{"formula": "tetragonal AgCuAl2Te4", "sg": "I-4, No. 82", "case": "+2% biaxial strain in the (100) plane", "xc": "optB88-vdW", "elastic strain energy [meV atom⁻¹]": 4.012, "mean biaxial stress (tension positive) [GPa]": 1.030}
{"formula": "BN", "sg": "F-43m", "case": "+2.4% biaxial strain in the (110) plane, other dimensions held", "xc": "DFT (PBEsol)", "elastic strain energy [meV atom⁻¹]": 20.73, "mean biaxial stress (tension positive) [GPa]": 22.66}
{"formula": "rhombohedral AuBiS2", "sg": "R-3m, No. 166", "case": "+1.5% biaxial strain in the (0001) plane", "xc": "WC", "elastic strain energy [meV atom⁻¹]": 1.764, "mean biaxial stress (tension positive) [GPa]": 0.637}
{"formula": "BaCu2S2", "sg": "I41/amd", "case": "-2% biaxial strain in the (001) plane", "xc": "r2SCAN meta-GGA", "elastic strain energy [meV atom⁻¹]": 4.507, "mean biaxial stress (tension positive) [GPa]": -1.508}
{"formula": "alpha-PbO2", "sg": "Pbcn", "case": "+3.6% shear strain between [001] and [100]", "xc": "PET-MAD-S 1.6 (machine-learned potential)", "elastic strain energy [meV atom⁻¹]": 2.971, "shear stress τ [GPa]": 1.931}
{"formula": "hexagonal AgF2H", "sg": "P6_3/mmc, No. 194", "case": "+3% shear strain between [1-100] and [0001]", "xc": "MACE-MPA-0 (machine-learned potential)", "elastic strain energy [meV atom⁻¹]": -0.039, "shear stress τ [GPa]": -0.030}
{"formula": "orthorhombic Y2ScInN4", "sg": "Cmmm, No. 65", "case": "-3% uniaxial strain along [010], other dimensions held", "xc": "SevenNet-l3i5 (machine-learned potential)", "elastic strain energy [meV atom⁻¹]": 11.08, "uniaxial stress σ (positive in tension) [GPa]": -9.254}
{"formula": "orthorhombic ZnV2O6 (zinc metavanadate)", "sg": "Amm2, No. 38", "case": "+1% biaxial strain in the (001) plane", "xc": "WC", "elastic strain energy [meV atom⁻¹]": 1.441, "mean biaxial stress (tension positive) [GPa]": 1.573}
{"formula": "orthorhombic GeO2 (germanium dioxide)", "sg": "Ima2, No. 46", "case": "+2% uniaxial strain along [100], other dimensions held", "xc": "DFT (PBEsol)", "elastic strain energy [meV atom⁻¹]": 2.564, "uniaxial stress σ (positive in tension) [GPa]": 2.162}
{"formula": "cubic Ni3Si (trinickel silicide)", "sg": "Pm-3m, No. 221", "case": "+2% uniaxial strain along [110]", "xc": "PET-OMAD-S (machine-learned potential)", "elastic strain energy [meV atom⁻¹]": 3.523, "uniaxial stress σ (positive in tension) [GPa]": 5.174}
{"formula": "K2HgSnSe4", "sg": "I-42m", "case": "+3% biaxial strain in the (001) plane, other dimensions held", "xc": "DFT (PBEsol)", "elastic strain energy [meV atom⁻¹]": 7.243, "mean biaxial stress (tension positive) [GPa]": 1.283}
{"formula": "orthorhombic Na2LiTlI4", "sg": "Cmmm, No. 65", "case": "-1% biaxial strain in the (010) plane", "xc": "DFT (PBEsol)", "elastic strain energy [meV atom⁻¹]": 0.989, "mean biaxial stress (tension positive) [GPa]": -0.459}
{"formula": "CaPdF6", "sg": "Fm-3m", "case": "+2% biaxial strain in the (111) plane", "xc": "vdW-DF-cx", "elastic strain energy [meV atom⁻¹]": 1.481, "mean biaxial stress (tension positive) [GPa]": 0.644}
{"formula": "tetragonal CdCN2 (cadmium cyanamide)", "sg": "I-42d, No. 122", "case": "-1.5% biaxial strain in the (100) plane", "xc": "PET-OMAD-S+D3(BJ) (machine-learned potential)", "elastic strain energy [meV atom⁻¹]": 1.182, "mean biaxial stress (tension positive) [GPa]": -0.732}
{"formula": "trigonal ZrHfNbN3", "sg": "P3m1, No. 156", "case": "-2.25% biaxial strain in the (0001) plane", "xc": "HSE03", "remark": "doubtful", "elastic strain energy [meV atom⁻¹]": 18.11}
{"formula": "Hg3ZnTe4", "sg": "Pm", "case": "-2.4% uniaxial strain along [100]", "xc": "Stillinger-Weber (force field)", "elastic strain energy [meV atom⁻¹]": 2.853, "uniaxial stress σ (positive in tension) [GPa]": -1.146}
{"formula": "tetragonal TlInSeCl6", "sg": "I-4, No. 82", "case": "-0.8% uniaxial strain along [001]", "xc": "MACE-MPA-0 (machine-learned potential)", "elastic strain energy [meV atom⁻¹]": 0.060, "uniaxial stress σ (positive in tension) [GPa]": -0.089}
{"formula": "orthorhombic Ga4AlP4Sb", "sg": "Imm2, No. 44", "case": "-3% biaxial strain in the (001) plane, other dimensions held", "xc": "DFT-LDA", "elastic strain energy [meV atom⁻¹]": 23.55, "mean biaxial stress (tension positive) [GPa]": -6.344}
{"formula": "spinel cadmium indate", "case": "+2.4% biaxial strain in the (111) plane, other dimensions held", "xc": "MACE-MPA-0 (machine-learned potential)", "elastic strain energy [meV atom⁻¹]": 14.13, "mean biaxial stress (tension positive) [GPa]": 6.158}
{"formula": "roquesite (copper indium sulfide)", "case": "+3% biaxial strain in the (001) plane, other dimensions held", "xc": "r2SCAN meta-GGA", "elastic strain energy [meV atom⁻¹]": 17.32, "mean biaxial stress (tension positive) [GPa]": 4.068}
{"formula": "rocksalt cadmium sulfide", "case": "-0.5% biaxial strain in the (110) plane", "xc": "rVV10", "elastic strain energy [meV atom⁻¹]": 0.416, "mean biaxial stress (tension positive) [GPa]": -0.636}
{"formula": "Ti3GaC", "sg": "Cmcm", "case": "-1.6% uniaxial strain along [001]", "xc": "MACE-MPA-0 (machine-learned potential)", "elastic strain energy [meV atom⁻¹]": 2.009, "uniaxial stress σ (positive in tension) [GPa]": -2.812}
{"formula": "Al5As2P3", "sg": "R3m", "case": "+1.5% biaxial strain in the (0001) plane, other dimensions held", "xc": "r2SCAN meta-GGA", "elastic strain energy [meV atom⁻¹]": 6.150, "mean biaxial stress (tension positive) [GPa]": 2.965}
{"formula": "InAlPAs", "sg": "Pmm2", "case": "-1.2% biaxial strain in the (010) plane", "xc": "r2SCAN meta-GGA", "elastic strain energy [meV atom⁻¹]": 3.238, "mean biaxial stress (tension positive) [GPa]": -1.791}